DFT results

DFT-r2SCAN run on InGaZnO₄ in the amorphous phase, O atom (bonded to 2 In and 2 Zn; 2.98 Å from the defect) at an O vacancy holding one H (charge -1; as H on metal; the missing O was bonded to 1 In, 1 Ga and 1 Zn; nearest metals In at 1.6 Å, Ga at 1.7 Å, Zn at 2.5 Å, Zn at 2.7 Å and Ga at 3.7 Å) (remark: such values missed their lab check; a learned potential made the glass; metals trap two of the electrons, and in HSE06 such forms are almost never as stable as charge +1; the sign means little, as η is near 1) finished: ¹⁷O C_Q = 1.04 MHz, η (EFG) = 0.92